crystal; symmetry; method; remark; heat of formation [eV/atom]
Mo3Mn3Pt2; P-6m2; WC; doubtful: it includes the strain energy of another functional's geometry; -0.09